formula & space group & case & theory & n(589 nm) with excitonic effects \\
\hline
Ca2HfO4 & I4/mmm & at 15 GPa & HSE06+BSE & 2.088 \\
AlBN$_{2}$ & P3m1, trigonal & - & G0W0+BSE & 2.268 \\